Simulation summary

Formula & Space group & Theory & D(E$_{F}$) [per eV per atom] \\
\hline
C1 P2 Ru2 Sr2 & C2/m & r2SCAN meta-GGA & 0.53 \\
Al1 Co2 La2 & C2/c & r2SCAN meta-GGA & 0.69 \\
La3 Pb3 Pd1 Pt2 & P$\bar{6}$2m & r2SCAN meta-GGA & 0.42 \\
As4 Cr1 La2 Pd3 & P$\bar{4}$m2 & r2SCAN meta-GGA & 0.35 \\
Hf1 Pd1 Rh1 Zn1 & F$\bar{4}$3m & r2SCAN meta-GGA & 0.56 \\
Fe2 Ni7 & P$\bar{6}$2m & r2SCAN meta-GGA & 0.80 \\
Cu3 La1 Pt2 & Cmmm & r2SCAN meta-GGA & 0.32 \\
Sn1 Zn3 & P$\bar{1}$ & r2SCAN meta-GGA & 0.25 \\
Au1 Bi6 Pt1 & R$\bar{3}$ & r²SCAN+rVV10 & 0.44 \\
Au2 Bi1 P1 Sr2 & P$\bar{6}$m2 & r²SCAN+rVV10 & 0.047 \\
Al6 Sc1 Y5 & Immm & r2SCAN meta-GGA & 0.34 \\
Pd3 Pt2 Y1 & R$\bar{3}$m & r2SCAN meta-GGA & 0.60 \\
Co1 Fe7 N2 & Fm$\bar{3}$m & r2SCAN meta-GGA & 0.69 \\
YV6Ge6 & Immm & r2SCAN meta-GGA & 0.32 \\
As1 Hf2 & Pnnm & r2SCAN meta-GGA & 0.51 \\
Ru2 Ta1 Zr1 & Fm$\bar{3}$m & r2SCAN meta-GGA & 0.74 \\
Ni2AuAl2 & P4/mbm & r2SCAN meta-GGA & 0.40 \\
Ba1 Ni2 Sn1 & R$\bar{3}$m & r2SCAN meta-GGA & 0.75 \\
Ga2 Sc1 & I4$_{1}$/amd & r2SCAN meta-GGA & 0.52 \\
Co3 Fe1 & P2/m & r2SCAN meta-GGA & 0.75 \\
Ga2 La2 Si1 & Cmcm & r2SCAN meta-GGA & 0.47 \\
Au1 Cu1 Sr1 & P$\bar{6}$m2 & r2SCAN meta-GGA & 0.34 \\
Ag2 Al1 Mg1 & Fm$\bar{3}$m & r2SCAN meta-GGA & 0.20 \\
Bi1 Ca1 Mg2 N1 & P4/mmm & r2SCAN meta-GGA & 0.001 \\